[DFT (r2SCAN)] Ta2C (P-3m1), interstitial Al: Bader charge of Al = 0.17 e, magnetic moment of Al = 0.0 μB, relaxation volume = 17.8 Å³, shortest Al-Ta distance = 2.37 Å, shortest Al-C distance = 2.50 Å
[LAK on r2SCAN geometries] InGaZnO4 in the amorphous state, O atom (bonded to 2 Ga and 1 Zn; 3.15 Å from the defect) at interstitial H (charge +1; as a hydroxyl; nearest metals Ga at 2.3 Å, Ga at 2.4 Å, Zn at 2.6 Å, Zn at 2.6 Å and Ga at 2.9 Å) (remark: such values missed their lab check; a learned potential made the glass): quadrupole coupling C_Q of ¹⁷O = -5.41 MHz
[r2SCAN molecular dynamics] trisilicon tetranitride, N recoil, β-phase Si3N4, 46.9 eV primary knock-on atom from a site off the C_3 axes, 3-fold coordinated by Si, 182-atom simulation cell at 0 K, launched roughly 3° off the direction that compresses one of its bonds, 3° from head-on with a bonded neighbour, 90° to the c-axis, aimed to miss the Si atom 1.7 Å ahead by 0.1 Å, one run: kinetic energy of the struck atom (at 293.87 fs) = 0.30 eV
[PBEsol on rescaled r2SCAN geometries] copper (Fm-3m, cubic), substitutional Mo-S pair (both on Cu sites), cell with 108 lattice sites, actual separation 4.53 Å, nominal site separation 4.37 Å, 2 mutual host neighbours (remark: the same calculation in r2SCAN missed its lab check on indium's pairs in Cu and Ag; the interaction reaches far, so further shells and periodic images may matter): binding energy (positive if they attract) = 0.094 eV
[DFT (r2SCAN)] amorphous InGaZnO_x (In/Ga/Zn molar ratio 1/1/4), In atom (neighbours O at 2.08, 2.13, 2.13, 2.20 and 2.21 Å; nearest metal Zn at 3.03 Å; 3.76 Å from the defect) at interstitial H (charge 0; as H on metal; nearest metals Zn at 1.7 Å, Zn at 1.7 Å, Zn at 3.3 Å, Ga at 3.4 Å and In at 3.5 Å) (remark: a learned potential made the glass; the structure isn't a minimum in HSE06; this method's Ga and In couplings were 30 to 70% too small in two measured radicals; the isotropic part lacks core polarization; this form is never the stable one in HSE06): isotropic ¹¹⁵In hyperfine coupling = -52.9 MHz, principal ¹¹⁵In hyperfine value (smallest in size) = -52.3 MHz, principal ¹¹⁵In hyperfine value (middle in size) = -52.7 MHz, principal ¹¹⁵In hyperfine value (largest in size) = -53.8 MHz
[HSE06 on r2SCAN+rVV10 geometries] a free-standing (112) film of 6 cation layers cut from anatase (I41/amd) TiO2, with 1 × (O replaced by 2 Cl) on each face per 29 Å² cell (remark: not checked against measurements): surface energy (mean of both faces, relative to the crystal and free HCl and H2O at 0 K) = 0.54 J/m², energy change from the bare film (per O replaced by 2 Cl, taking up HCl and giving off H2O, negative if favorable) = -0.604 eV, magnitude of the difference between its faces' vacuum levels = 0.00 eV, change in ionisation energy from the bare film (from the bulk band edge, mean of both faces) = 0.67 eV
[DFT (r2SCAN)] interstitial H in amorphous In-Ga-Zn oxide (In:Ga:Zn = 2:1:3), charge -1, with H bonded to In at 1.76 Å, and 2.54 Å from the nearest O (remark: a learned potential made the glass; this method's wavenumbers just missed their lab check): highest harmonic wavenumber of H = 1648 cm-1, Bader charge of H = -0.40 e
[DFT (PBEsol)] Ag4 cluster adsorbed on clean TiC(100), lowest-energy structure found, unreacted with the surface (remark: the same calculation in r2SCAN+rVV10 missed its lab check): binding energy per atom against isolated adatoms (positive if bound) = 0.55 eV, energy to detach one atom as an isolated adatom = 0.71 eV, energy per atom relative to the bulk metal = 0.72 eV, binding energy per atom against free atoms (positive if bound) = 2.36 eV, energy to split into adsorbed clusters of 2 and 2 atoms = 1.24 eV
[r2SCAN+rVV10] amorphous SiO2 with 4.1 OH per nm², tricarbonyl(trimethylenemethane)ruthenium adsorbed on a full inhibitor layer of HCOOH (bound by HCOOH + OH* → CHO2* + H2O; 4.1 per nm²), 1.45 nm² cell (remark: one patch of a glass that a learned potential made; the slab has a lower form): shortest distance from the molecule's H to the surface's Si = 3.02 Å, height of the precursor's Ru above the undisturbed layer's top heavy atom = 1.3 Å, net Bader charge of the adsorbed molecule = 0.02 e
[RPBE] a 6-atom Bi cluster on Mo(110), lowest form found, unreacted with the surface (remark: the same calculation in r2SCAN+rVV10 missed its lab check): binding energy per atom against isolated adatoms (positive if bound) = -0.10 eV, binding energy per atom against free atoms (positive if bound) = 3.65 eV, energy to split into adsorbed clusters of 4 and 2 atoms = 0.11 eV, energy to split into adsorbed clusters of 3 and 3 atoms = 0.13 eV
[r2SCAN + T-matrix and Boltzmann transport] c-diindium trioxide, P_In defect, In(C2) site, q = +2, without phonon-carrier scattering, n_def = 1e20 cm⁻³ (remark: this method missed its lab check on dopants that give free carriers; the defect's scattering is probably a little low): lattice thermal conductivity at 300 K (free paths limited by boundaries to 20 nm) = 2.86 W/(m K), lattice thermal conductivity at 300 K (free paths limited by boundaries to 100 nm) = 4.11 W/(m K), lattice thermal conductivity at 300 K (free paths limited by boundaries to 1000 nm) = 6.39 W/(m K)
[harmonic transition-state theory on rev-vdW-DF2] surface reaction chain-C6(ads) → CCCC(ads) + C2(ads) on Ir(211), chain-C6: a chain of bare carbon atoms (remark: this method missed its lab check on barriers): log10 of the forward rate constant in s⁻¹ (200 °C) = 0.6, log10 of the forward rate constant in s⁻¹ (300 °C) = 2.9, log10 of the forward rate constant in s⁻¹ (400 °C) = 4.5, log10 of the backward rate constant in s⁻¹ (300 °C, per site at unit coverages) = -5.4